## amorphous In-Ga oxide (In:Ga = 3:1), O atom (bonded to 3 In and 1 Ga; 3.82 Å from the defect) at interstitial H (charge +1; as a hydroxyl; nearest metals Ga at 2.5 Å, In at 2.5 Å, Ga at 2.7 Å, In at 2.7 Å and Ga at 3.0 Å)
LAK on r²SCAN geometries results
remark: such values missed their lab check; a learned potential made the glass; includes a lasting rearrangement of the glass
¹⁷O quadrupolar coupling constant C_Q: -2.82 MHz

## a-In–Ga–Zn–O with cation ratio In:Ga:Zn = 3:2:1, Zn atom (bonded to 4 O; 2.53 Å from the defect) at interstitial H (charge +1; as a hydroxyl; nearest metals Ga at 2.3 Å, Zn at 2.5 Å, Ga at 2.7 Å, In at 2.7 Å and Ga at 3.0 Å)
r2SCAN results
remark: such values missed their lab check; a learned potential made the glass
electric quadrupole interaction constant C_Q(⁶⁷Zn): 25.4 MHz
electric-field-gradient (EFG) asymmetry η: 0.68

## reactant-side complex (gas-phase protolysis, HfCl₄ + PH₃ → Hf(PH₂)Cl₃ + HCl), multiplicity = 1
ωB97X-D3(BJ) results
H-Cl internuclear distance for the bond formed in going from reactants to products: 3.63 angstrom
Mayer bond order of the H–Cl bond formed in the reaction: 0.00

## amorphous In-Ga-Zn oxide (In:Ga:Zn = 2:3:1), O atom (bonded to 1 In, 1 Ga and 1 Zn; 2.82 Å from the defect) at an O vacancy holding one H (charge -1; as H on metal; the missing O was bonded to 3 In; nearest metals In at 1.8 Å, In at 2.3 Å, In at 2.5 Å, Zn at 2.9 Å and Ga at 3.0 Å)
LAK on r²SCAN geometries results
remark: such values missed their lab check; a learned potential made the glass; metals trap two of the electrons, and in HSE06 such forms are almost never as stable as charge +1
¹⁷O quadrupolar coupling constant C_Q: 2.77 MHz

## Si(111), with one H on each top Si atom, after 5.2 exchanges per nm² of H for Br, one impact of a neutral 25 eV Ar atom, incident along the normal, on a line that passes 0.73 Å from Br 2.2 Å above the top and 0.72 Å from Si at the top, slab at 0 K, depths below the host's highest atom, negative above it
r²SCAN molecular dynamics results
remark: one trajectory, not a mean
ΔPE at 1.2 fs: -0.02 eV
ΔPE at 7.1 fs: 0.03 eV
ΔPE at 13 fs: 0.65 eV
ΔPE at 19 fs: 4.56 eV
ΔPE at 26.9 fs: 14.81 eV
ΔPE at 28.5 fs: 13.98 eV

## Langmuir–Hinshelwood step Al(N(CH₃)₂)* + H* -> Al* + HN(CH₃)₂* over Al-terminated Ni₂Al₃(10-11)
optB88-vdW//rev-vdW-DF2 results
remark: the same calculation in rev-vdW-DF2 missed its lab check; the saddle is only one stage's, and another may be higher; DFT didn't follow the whole path
Ea relative to separately adsorbed reactants: 1.67 eV

## a-InZnO (In:Zn = 1:2), Zn atom (bonded to 4 O at 1.92 to 2.19 Å), defect-free quenched configuration #6
r2SCAN results
remark: such values missed their lab check; a learned potential made the glass
electric quadrupole interaction constant C_Q(⁶⁷Zn): -22.0 MHz
electric-field-gradient (EFG) asymmetry η: 0.74

## surface step CH₂CH* → CH₂* + CH* on aluminum/copper-terminated η2-CuAl(001), cell axes b < c < a
rev-vdW-DF2 results
carbon–carbon distance in the transition structure (bond being broken): 2.10 angstrom
modulus of the imaginary harmonic frequency of the transition structure on a rigid slab: 397 cm-1
q_ads(TS), net Bader charge: -2.01 e
ZPVE correction to the forward barrier height: -0.06 eV

## amorphous In-Ga-Zn oxide (In:Ga:Zn = 1:4:1), O atom (bonded to 2 Ga and 1 Zn; 2.96 Å from the defect) at an O vacancy (charge 0; the missing O was bonded to 2 Ga and 1 Zn; nearest metals Ga at 1.5 Å, Ga at 1.6 Å, Zn at 2.2 Å, Zn at 3.6 Å and Zn at 3.6 Å)
LAK on r²SCAN geometries results
remark: such values missed their lab check; a learned potential made the glass
¹⁷O quadrupolar coupling constant C_Q: 5.87 MHz

## the reaction Al(C2H5)2(EtCp)* → Al(C2H5)2* + (EtCp)* on Al-terminated NiAl(100)
optB88-vdW//rev-vdW-DF2 results
remark: the same calculation in rev-vdW-DF2 missed its lab check
transition-state level on the energy profile, with the gas-phase reactant as zero: -2.33 eV

## titanium silicide TiSi in Pnma, No. 62, vacancy-mediated migration of Mg, on the Si site, paired with a V_Si, axes b < c < a
PBEsol on r²SCAN geometries results
remark: the same calculation in r2SCAN missed its lab check; an upper bound
Ea for diffusion at constant cv: 2.83 eV

## diamond-cubic Ge, C–N complex (C(Ge)–N(Ge)), lowest-energy configuration for each charge state
DD-r²SCAN results
acceptor level (0/-) above Ev: 0.30 eV
pressure dependence of the (0/-1) level above EV, d(ET − EV)/dP: -4 meV/GPa
∂(E_CBM − ε(0/-1))/∂P: 52 meV/GPa